Computed values

Crystal	Symmetry	Case	Functional	Result
HfZrS4	No. 164	+3% equibiaxial strain in (0001)	GW (G0W0@PBE)	calculated VBM–CBM gap 1.72 eV
GaAl3N4	No. 156	+0.8% uniaxial strain parallel to [0001]	DFT-r2SCAN	strain energy Es 0.724 meV/atom; uniaxial stress (+ tensile, − compressive) 2.869 GPa
Fe2IrPd	No. 123	(001) plane strained biaxially by +1.6%, remaining dimensions unchanged	DFT-r2SCAN	maximum site-projected spin moment 3.311 μB
Fe9CoPtPd	No. 6	+1.6% uniaxial strain parallel to [001]	EAM (force field)	average volume per atom 11.8 A^3/atom